Calculated properties

With r²SCAN+D4, we obtain for LuOCl (P4/nmm) a net magnetic moment of 0.00 μB per atom.
With DFT-PBEsol, we obtain for Cs<sub>3</sub>SbSe<sub>3</sub> (P2<sub>1</sub>3) a strongest Raman line above 50 cm⁻¹ of 213 cm⁻¹, a scattering efficiency of the strongest Raman line above 50 cm⁻¹ of 641.8 10⁻⁹ per cm and steradian, a scattering efficiency of all the Raman lines above 50 cm⁻¹, longitudinal ones aside of 2055.5 10⁻⁹ per cm and steradian, a share of the strongest Raman line in the spectrum's area of 31 % and a highest vibration at Γ, without the longitudinal shift of 217 cm⁻¹.
Calculations on Mn<sub>2</sub>ThSi<sub>2</sub> (I4/mmm) with DFT-r2SCAN yield a density of 7.49 g/cm³, an energy above competing phases of -104 meV/atom, a cohesive energy of 4.98 eV/atom and a states at Fermi level of 0.36 per eV per atom.
Calculations on TaCoSr<sub>2</sub>O<sub>6</sub> (Fm-3m) with DFT-r2SCAN yield a volume of 11.7 Å³ per atom.
With Boltzmann equation in PET-MAD, on a structure that the potential relaxed and DFT didn't, we obtain for Ba<sub>3</sub>Br<sub>4</sub>Cl<sub>2</sub> (Amm2) (temperature: 300) a share of the lattice thermal conductivity that is tunnelling between modes at 300 K by the Boltzmann equation in a learned potential of 19 %, a share of the heat-carrying phonons' scattering that is by four-phonon collisions at 300 K by the Boltzmann equation in a learned potential of 16 % and a free path beyond which half of the heat is carried at 300 K by the Boltzmann equation in a learned potential of 8.0 nm.
With DFT-HSE06, we obtain for K<sub>4</sub>H<sub>4</sub>O (Cm) a theoretical least direct gap of 4.89 eV.
Calculations on IrFeV<sub>6</sub> (Pm-3) with DFT-r2SCAN yield a volume of 13.0 Å³ per atom.
Calculations on NbHg<sub>2</sub>Cl<sub>7</sub> (I-4m2) with r²SCAN+rVV10 yield a theoretical band gap of 1.18 eV.